Calculated properties

According to DFT (r2SCAN), a Ca-on-Al substitution (Ca_Al) in purple plague (Fm-3m, #225) has a Bader charge on Ca of 1.32 e, an atomic magnetic moment of calcium of 0 Bohr magnetons, a defect relaxation volume of 16.0 Å^3, a minimum Ca-Au distance of 2.76 angstrom and a minimum Ca-Al distance of 3.10 angstrom.